Computed values

La2Mg3Ge3 [P63/mmc] was studied in r2SCAN, where its D_calc equals 4.67 g/cm^3, its energy relative to competing phases equals 23 meV per atom, its cohesive energy equals 3.76 eV per atom and its density of states at the Fermi level equals 0.05 per eV per atom.

orthorhombic BaLaSbO5 [P2_12_12_1, No. 19] was studied in r2SCAN, where its D_calc equals 6.55 g/cm^3, its energy relative to competing phases equals 52 meV per atom and its cohesive energy equals 5.55 eV per atom.

AgIr2O5 [P2/m] was studied in r2SCAN, where its D_calc equals 10.46 g/cm^3, its cohesive energy equals 4.68 eV per atom and its density of states at the Fermi level equals 0.555 per eV per atom.

Within r2SCAN, tetragonal Pt2HgCd [P4/mmm, No. 123] is found to have a D_calc of 16.90 g/cm^3, an energy relative to competing phases of 42 meV per atom, a cohesive energy of 3.45 eV per atom and a density of states at the Fermi level of 0.27 per eV per atom.

Within r2SCAN, tetragonal TiMn2C [I4/mmm, No. 139] is found to have a D_calc of 5.88 g/cm^3, an energy relative to competing phases of 98 meV per atom, a cohesive energy of 5.08 eV per atom and a density of states at the Fermi level of 0.74 per eV per atom.

Within r2SCAN, orthorhombic MnZrF8 [Cmmm, No. 65] is found to have a D_calc of 4.05 g/cm^3, an energy relative to competing phases of 100 meV per atom and a cohesive energy of 4.80 eV per atom.

tetragonal dichromium boride [I4/mcm, No. 140] was studied in r2SCAN, where its D_calc equals 6.88 g/cm^3, its energy relative to competing phases equals 66 meV per atom, its cohesive energy equals 4.61 eV per atom and its density of states at the Fermi level equals 0.71 per eV per atom. When it is measured, the density is 6.53 g/cm³ (CuAl2 type, theoretical (X-ray) density).

tetragonal Mn3Sb2 [P-4m2, No. 115] was studied in r2SCAN, where its D_calc equals 5.29 g/cm^3 and its cohesive energy equals 3.08 eV per atom.

Ni2Fe10O15(SeO3)2 [R-3c] was studied in r²SCAN+U+rVV10, where its D_calc equals 5.32 g/cm^3 and its energy relative to competing phases equals 83 meV per atom.

Re2Tc5Os2Ge [Amm2] was studied in r2SCAN, where its D_calc equals 15.33 g/cm^3, its energy relative to competing phases equals 47 meV per atom, its cohesive energy equals 6.69 eV per atom and its density of states at the Fermi level equals 0.68 per eV per atom.

cubic Zr2FeZn [Fm-3m, No. 225] was studied in PBEsol, where its D_calc equals 7.54 g/cm^3, its energy relative to competing phases equals 92 meV per atom and its density of states at the Fermi level equals 0.70 per eV per atom.

Within r²SCAN+rVV10, trigonal Ni2TeS [P-3m1, No. 164] is found to have a D_calc of 6.26 g/cm^3, an energy relative to competing phases of 113 meV per atom, a cohesive energy of 4.11 eV per atom and a density of states at the Fermi level of 0.69 per eV per atom.

MnSi2B2O8 [P-3c1] was studied in r²SCAN+U, where its D_calc equals 3.30 g/cm^3 and its energy relative to competing phases equals 43 meV per atom.

tetragonal MoCo3Ni3 [P4mm, No. 99] was studied in r2SCAN, where its D_calc equals 9.46 g/cm^3, its energy relative to competing phases equals 41 meV per atom, its cohesive energy equals 4.82 eV per atom and its density of states at the Fermi level equals 0.74 per eV per atom.

monoclinic Ca5VP4 [P2_1/m, No. 11] was studied in r2SCAN, where its D_calc equals 2.69 g/cm^3, its energy relative to competing phases equals 110 meV per atom and its cohesive energy equals 4.02 eV per atom.

Within r²SCAN+rVV10, monoclinic BiGa2O5 [Pc, No. 7] is found to have a D_calc of 7.84 g/cm^3, an energy relative to competing phases of 42 meV per atom and a cohesive energy of 4.60 eV per atom.

Within r²SCAN+U, cubic HfTiF6 [Fm-3m, No. 225] is found to have a D_calc of 4.03 g/cm^3.

monoclinic KVMoO6 [Cm, No. 8] was studied in r²SCAN+rVV10, where its D_calc equals 3.82 g/cm^3, its energy relative to competing phases equals 35 meV per atom and its cohesive energy equals 5.56 eV per atom.

Y7B [P21] was studied in r2SCAN, where its D_calc equals 4.25 g/cm^3, its energy relative to competing phases equals 109 meV per atom, its cohesive energy equals 4.39 eV per atom and its density of states at the Fermi level equals 0.65 per eV per atom.

Within r2SCAN, Ba2TiO4 [I4/mmm] is found to have a D_calc of 5.99 g/cm^3, an energy relative to competing phases of 15 meV per atom and a cohesive energy of 6.15 eV per atom. Experimentally, Ba2TiO4 (P21/c) has a density of 5.3 g/cm³ (pycnometric).

BiIrO3 [C2/c] (no spin) was studied in r²SCAN+rVV10, where its D_calc equals 10.98 g/cm^3, its cohesive energy equals 4.76 eV per atom and its density of states at the Fermi level equals 0.309 per eV per atom.

tetragonal La3Ti4N8 [I4/mmm, No. 139] was studied in r2SCAN, where its D_calc equals 5.90 g/cm^3, its energy relative to competing phases equals -13 meV per atom, its cohesive energy equals 6.32 eV per atom and its density of states at the Fermi level equals 0.11 per eV per atom.

orthorhombic CaAg2HfO4 [Pbcm, No. 57] was studied in r2SCAN, where its D_calc equals 6.73 g/cm^3, its energy relative to competing phases equals 17 meV per atom and its cohesive energy equals 5.52 eV per atom.

triclinic Cu2Fe2WS5 [P1, No. 1] was studied in r²SCAN+rVV10, where its D_calc equals 5.66 g/cm^3, its energy relative to competing phases equals 124 meV per atom, its cohesive energy equals 4.67 eV per atom and its density of states at the Fermi level equals 0.24 per eV per atom.